According to DFT (r2SCAN), Cu3OF5 (space group Pc) has an electron density of states mass of 5.0 m_e, an effective density of conduction states at 300 K of 2.8e+20 per cm³, a distance to the next conduction band of its spin of 0.11 eV, a hole mass of 11 m_e, a hole density of states mass of 13 m_e and an effective density of valence states at 300 K of 1.2e+21 per cm³.
At the hybrid DFT (HSE06) level, CmAsO₃ (space group P2₁/m) shows a calculated band gap of 3.9 eV.
According to DFT (r2SCAN), Pd₇ZnP₂ (space group I4/mmm) has an interband ε2 (3 eV) of 12 and an interband ε2 (5 eV) of 5.9.
According to r2SCAN+U+rVV10, K3AgMn2Br8 (space group P-3m1) has an electrons per atom (filled shells, K 3p) of 6.0, a band centre from the valence band top (filled shells, K 3p) of -13.22 eV, an electrons per atom (filled shells, Ag 4d) of 9.9, a band centre from the valence band top (filled shells, Ag 4d) of -2.35 eV, an electrons per atom (filled shells, Mn 3d) of 5.2 and a band centre from the valence band top (filled shells, Mn 3d) of -3.37 eV.
At the r2SCAN+rVV10 level, PbAl₂I₂Br₆ (space group C2/m) shows a nearest neighbours (Al–Br) of 2.33 Å, a nearest neighbours (Al–I) of 2.50 Å and a nearest neighbours (Pb–Br) of 3.02 Å.
At the DFT (r2SCAN) level, NiCu₃ (space group P2/m) shows a permittivity at 633 nm (ε1) of -12 and a permittivity at 633 nm (ε2) of 17.
At the DFT (r2SCAN) level, Ta₄NiGa (space group P4/mcc) shows a bulk modulus of 214 GPa.
According to DFT (r2SCAN), RhPd5Sn2 (space group Pbam) has an electrons per atom (filled shells, Sn 5p) of 2.4 and a band centre from the Fermi level (filled shells, Sn 5p) of -4.13 eV.
According to r2SCAN+rVV10, Ag₂AuSbSe₄ (space group I4̄) has a states at the Fermi level per eV per atom of its element (Ag 4d) of 0.013, a states at the Fermi level per eV per atom of its element (Au 5d) of 0.028, a states at the Fermi level per eV per atom of its element (Sb 5s) of 0.002, a states at the Fermi level per eV per atom of its element (Sb 5p) of 0.002 and a states at the Fermi level per eV per atom of its element (Se 4p) of 0.032.
At the DFT (r2SCAN) level, CaMgPdGa₂ (space group Imm2) shows an interband ε2 (0.5 eV) of 54, an interband ε2 (0.75 eV) of 25, an interband ε2 (1 eV) of 20, an interband ε2 (1.25 eV) of 22, an interband ε2 (1.5 eV) of 24 and an interband ε2 (2 eV) of 14.
According to DFT (r2SCAN), Zr₅Pd₃ (space group Pmmm) has an electrons per atom (filled shells, Zr 4d) of 3.0, a band centre from the Fermi level (filled shells, Zr 4d) of -1.78 eV, an electrons per atom (filled shells, Pd 4d) of 9.2 and a band centre from the Fermi level (filled shells, Pd 4d) of -3.74 eV.
According to DFT (r2SCAN), Ba₃O₂S (space group P3̄m1) has an energy of formation of -2.6 eV/atom.
According to DFT (r2SCAN), Tb2Fe12P7 (space group Pm) has a resistivity times mean free path along worst axis of 61.0 ×10⁻¹⁶ Ω m² and a spin polarisation of current of 10 %.
According to DFT (r2SCAN), KGaGeO₄ (space group P31c) has an electron density of states mass of 0.42 m_e, an effective density of conduction states at 300 K of 6.7e+18 per cm³, a distance to the next conduction band of 1.57 eV, a hole mass of 4.5 m_e, a hole density of states mass of 8.4 m_e and an effective density of valence states at 300 K of 6.1e+20 per cm³.
At the r2SCAN+U level, SrCuRuO₅ (space group C2/c) shows a field gradient Vzz (Sr) of 9.20 ×10²¹ V/m², a field gradient's asymmetry (Sr) of 0.12, a quadrupole coupling size (Sr) of 67.8 MHz, a highest NQR line (Sr) of 11.3 MHz, a field gradient Vzz (Cu) of -13.2 ×10²¹ V/m² and a field gradient's asymmetry (Cu) of 0.03.
According to DFT (r2SCAN), Sr₂Y₂Cu₂O₇ (space group Ima2) has a Neel temperature of 222 K, a mean field temperature of 379 K, a Curie Weiss temperature of -329 K, a magnon bandwidth of 437 meV and a fastest magnon speed of 130 km/s.
At the DFT (r2SCAN) level, ordered Sr₀.₇₅Ca₀.₂₅F₂ (space group I4/mmm) shows an energy of formation of -4.2 eV/atom.
According to DFT (r2SCAN), Ta₄BS₅ (space group C2/m) has an elastic constant (C44) of 67.3 GPa, an elastic constant (C55) of 49.5 GPa, an elastic constant (C66) of 59.8 GPa, an elastic constant (C15) of 8.9 GPa, an elastic constant (C25) of -13.3 GPa and an elastic constant (C35) of -19.4 GPa.
According to DFT (r2SCAN), BaFeN₂ (space group Cmce) has a mean spins with what they induce (Fe) of 2.12 μB.
According to r2SCAN+rVV10, KGaTe₂ (space group C2/c) has a distance to the next valence band of 0.00 eV.
According to DFT (r2SCAN), Ti7Bi2 (space group P-62m) has a field gradient Vzz (Bi) of 12.7 ×10²¹ V/m², a field gradient's asymmetry (Bi) of 0.08, a quadrupole coupling size (Bi) of 130 MHz and a highest NQR line (Bi) of 21.6 MHz.
At the DFT (r2SCAN) level, CaRh₃Si₂ (space group Imma) shows a plasma frequency of 4.31 eV, a rms Fermi velocity of 5.79 ×10⁵ m/s, a resistivity times mean free path of 16.3 ×10⁻¹⁶ Ω m², a lowest plasma frequency of 2.15 eV, a highest plasma frequency of 6.68 eV and a resistivity times mean free path along best axis of 7.31 ×10⁻¹⁶ Ω m².
At the DFT (r2SCAN) level, CuAl₅ (space group P4/mmm) shows a mean Bader basin volume (Cu) of 17.5 Å³ and a mean Bader basin volume (Al) of 14.5 Å³.
At the r2SCAN shifted to the HSE06 gap level, mercury(II) molybdate (HgMoO₄) (space group C2/c) shows an onset of direct absorption at 1 per μm of 3.91 eV, a calculated onset above band gap of 0.34 eV, an onset of direct absorption at 10 per μm of 4.47 eV, a direct absorption at 589 nm of 0.00 per μm and an efficiency of an ideal solar cell 0.5 μm thick by direct absorption of 0.1 %.